r²SCAN run on Co4Ru2NiPdCu6 (Amm2, No. 38) finished: mass per unit volume = 9.782 g/cm^3, ⟨dNN⟩ = 2.524 Å, lattice constant a = 3.649 Å, lattice parameter b = 3.642 Å, unit cell dimension c = 25.15 Å, average bond length from Ni to its 12 closest atoms = 2.576 Å
GGA-PBEsol run on LiLa2FeO6 (R-3, No. 148), palladium-for-lithium substitution, 1 in every 4 substituted (remark: not the ground state) finished: net spin magnetic moment per cell = 10.93 μ_B, max. atomic spin moment ms = 2.094 μ_B
BEEF-vdW run on TaNb3Mo (P-1, No. 2) finished: D(E) averaged from about 0.4 eV below to about 0.4 eV above EF = 1.123 states/eV per atom
r²SCAN run on RbSnCl2I (P2_1/m, No. 11) finished: minimum nearest-neighbour distance = 2.489 Å
PET-MAD-S 1.6 (machine-learned potential) run on Rb2CdF4 (I4/mmm), (001) surface, 20.7 Å film finished: γ_surf = 0.3 J/m2
GGA-PBEsol run on C15 TaCr2, bismuth-for-tantalum substitution, 1 in every 8 substituted finished: substitution energy = 2.3 eV
HISS run on MgSiPAs (Cc, No. 9) finished: electron band mass = 0.33 m_0
Tersoff (force field) run on Si3C (11-20) surface (P-6m2, No. 187), 8.5 Å slab finished: γ_surf = 1.0 J/m2